single H₂S molecule on freestanding graphene with a pore formed by removing one six-carbon ring and substituting N for the 6 edge atoms, dissociated and chemisorbed; r²SCAN+rVV10 (remark: one such state, which may not be the lowest); distance between the center of mass and the sheet midplane 1.30 Å; radial distance of the mass center from the surface normal through the defect center 1.39 Å; Bader charge of the molecule's atoms together 1.02 e; shortest S(molecule)–N(sheet) distance 1.75 Å; shortest H(molecule)–N(sheet) distance 1.04 Å; longest S-H distance between the molecule's formerly bonded atoms 2.067 Å